Computed values

monoclinic Ta5Sb in P2/m
functional: DFT (r2SCAN)
density of states within about 0.2 eV of the Fermi energy: 0.617 states/eV per atom